First-principles data

crystal, system, theory, remark, IIR per cell (E ⊥ surface) [km/mol]
α-cristobalite SiO2(101) with a single-silanol density of 4.9 nm⁻², "band of the bend of OH bonded to Si (mixed with the Si-O stretch of OH bonded to Si; motion of the slab's own bonds; one mode per cell) at the reacting site before the step O-H* + Hf(NEt2)4 → O-Hf(NEt2)3* + HNEt2, cell area 1.6 nm²", rev-vdW-DF2, not checked against measurements, 11